{"compound": "hydroxylated α-Al2O3(0001) slab carrying 15.3 bridging OH groups per square nanometer of surface", "system": "C atom (in C4H10AlO; bonded to 3 H and C; one of 2 alike) of the adsorbed product of the step O-H* + AlMe2(OiPr) → O-AlMe(OiPr)* + CH4, surface coverage 0.73 nm⁻²", "method": "HSE06 ΔSCF on r²SCAN+rVV10 geometries", "remark": "not checked against measurements; the product may have lower forms", "core-level C 1s binding-energy shift (relative to C bonded to 3 H and C in gaseous AlMe2(OiPr)) [eV]": -1.31}